Calculated properties

Formula & Symmetry & Case & Method & Remark & top zone-centre optical mode [1/cm] \\
\hline
InAl2NAs2 & I-4m2 & +1% biaxial strain in the (001) plane & GGA-PBEsol & without LO-TO splitting & 423 \\
CdI2-type palladium ditelluride & - & - & PET-OMAD-S (machine-learned potential) & without LO-TO splitting & 180 \\